Ni2ZnSn (Fm-3m)
functional: r²SCAN
formation energy per atom: -0.16 eV per atom

tetragonal Y₃C₄ (P4/mnc, #128)
functional: r²SCAN
mean atomic volume: 15.1 Å³/atom

tetragonal Al₈NiSc₂ (P4/mmm, #123)
functional: MS2
calculated density: 3.36 g/cm3
density of states at the Fermi level: 0.29 per eV per atom

orthorhombic AuPN₂ (Fdd2, #43)
functional: r²SCAN
calculated density: 9.41 g/cm3
E_coh: 3.95 eV per atom

triclinic ordered Zr₀.₈₇₅Ti₀.₁₂₅TaC₂ (P-1, #2)
functional: r²SCAN
formation energy per atom: -0.89 eV per atom

cooperite (platinum(II) sulfide), neutral V_Pt
functional: r²SCAN
M_tot(with vacancy) − M_tot(pristine): 0.00 μB

trigonal ordered Cs₀.₅Na₂.₅Bi (P3m1, #156)
functional: r2SCAN+rVV10
formation energy per atom: -0.47 eV per atom

monoclinic Ti₅La₄Si₄O₂₂ (C2/m, #12)
functional: r²SCAN
remark: the magnetic order is undecided
magnetic moment per atom: 0.00 μB/atom

orthorhombic CuPr₃Si₃ (Imm2, #44)
functional: PBEsol
shear modulus of elasticity: 44 GPa
elastic modulus (E): 112 GPa

monoclinic Ca₃Na₂Si₃O₁₀ (C2/c, #15)
functional: PBE0
formation energy per atom: -2.94 eV per atom

monoclinic GaCoFe₃ (Cm, #8)
functional: r²SCAN
shear modulus of elasticity: 79 GPa
elastic modulus (E): 204 GPa

monoclinic CuAgSiTe₃ (P2₁/m, #11)
functional: r2SCAN+rVV10
mean atomic volume: 23.8 Å³/atom